Calculated properties

amorphous indium-gallium oxide (3:1 In:Ga), O atom (bonded to 3 In and 1 Ga; to 2 In and 1 Ga without the defect; 3.43 Å from the defect) at interstitial H (charge -1; as a hydroxyl; nearest metals In at 2.6 Å, In at 2.6 Å, In at 3.0 Å, In at 3.0 Å and Ga at 3.2 Å); HSE06 on r2SCAN geometries (remark: such values missed their lab check; a learned potential made the glass; it may ionize in a larger cell; metals trap two of the electrons, and in HSE06 such forms are almost never as stable as charge +1; includes a lasting rearrangement of the glass); ¹⁷O QCC (C_Q): -2.58 MHz
a-In–Ga–Zn–O with cation ratio In:Ga:Zn = 3:2:1, O atom (bonded to 3 In at 2.11 to 2.15 Å), defect-free quenched configuration #3; HSE06 on r2SCAN geometries (remark: such values missed their lab check; a learned potential made the glass); ¹⁷O QCC (C_Q): 5.45 MHz
In₂O₃ with an amorphous structure, O atom (bonded to 3 In; 3.27 Å from the defect) (the lower in coupling of 2 such) at interstitial H (charge -1; as a hydroxyl; nearest metals In at 2.7 Å, In at 2.8 Å, In at 2.9 Å, In at 3.2 Å and In at 3.7 Å); DFT-r2SCAN (remark: such values missed their lab check; a learned potential made the glass; metals trap two of the electrons, and in HSE06 such forms are almost never as stable as charge +1); ¹⁷O QCC (C_Q): 6.20 MHz; quadrupolar asymmetry parameter η_Q: 0.17
a-In–Ga–Zn–O with cation ratio In:Ga:Zn = 2:3:1, O atom (bonded to 2 In and 2 Ga; 2.64 Å from the defect) at an O vacancy (charge +2; the missing O was bonded to 4 In; nearest metals In at 2.0 Å, In at 2.3 Å, In at 2.3 Å, In at 2.4 Å and Ga at 3.8 Å); DFT-r2SCAN (remark: such values missed their lab check; a learned potential made the glass; includes a lasting rearrangement of the glass); ¹⁷O QCC (C_Q): 3.38 MHz; quadrupolar asymmetry parameter η_Q: 0.86
amorphous In-Ga-Zn oxide (In:Ga:Zn = 1:4:1), O atom (bonded to 1 In, 1 Ga and 1 Zn; to 1 In, 1 Ga and 2 Zn without the defect; 1.99 Å from the defect) at an O vacancy (charge +2; the missing O was bonded to 1 In and 3 Ga; nearest metals Ga at 2.1 Å, Ga at 2.2 Å, Ga at 2.3 Å, In at 2.5 Å and Ga at 3.1 Å); HSE06 on r2SCAN geometries (remark: such values missed their lab check; a learned potential made the glass; includes a lasting rearrangement of the glass); ¹⁷O QCC (C_Q): 5.43 MHz
amorphous InGaZnO₄ generated with a cooling rate of 3 K/ps, O atom (bonded to 1 In, 1 Ga and 1 Zn; 3.51 Å from the defect) at interstitial H (charge -1; as a hydroxyl; nearest metals Zn at 2.5 Å, In at 2.5 Å, Zn at 2.5 Å, In at 2.6 Å and Zn at 2.6 Å); HSE06 on r2SCAN geometries (remark: such values missed their lab check; a learned potential made the glass; it may ionize in a larger cell; metals trap two of the electrons, and in HSE06 such forms are almost never as stable as charge +1; includes a lasting rearrangement of the glass); ¹⁷O QCC (C_Q): 5.69 MHz
a-In–Ga–Zn–O with cation ratio In:Ga:Zn = 2:1:2, O atom (bonded to 3 In and 1 Zn; 2.82 Å from the defect) at an O vacancy with one H 2.1 Å away (charge -1; as H on metal; the missing O was bonded to 3 In and 1 Zn; the metals nearest to the vacant site are Zn at 1.7 Å, In at 1.7 Å, In at 2.1 Å, In at 2.6 Å and Zn at 3.6 Å); HSE06 on r2SCAN geometries (remark: such values missed their lab check; a learned potential made the glass; it may ionize in a larger cell; metals trap two of the electrons, and in HSE06 such forms are almost never as stable as charge +1); ¹⁷O QCC (C_Q): -2.81 MHz
amorphous indium-gallium oxide (2:1 In:Ga), O atom (bonded to 2 In and 2 Ga; 3.85 Å from the defect) at interstitial H (charge -1; as H on metal; nearest metals In at 1.8 Å, In at 2.0 Å, In at 3.0 Å, In at 3.4 Å and Ga at 3.5 Å); LAK on r2SCAN geometries (remark: such values missed their lab check; a learned potential made the glass; usually not the lowest form at this charge; includes a lasting rearrangement of the glass); ¹⁷O QCC (C_Q): -2.01 MHz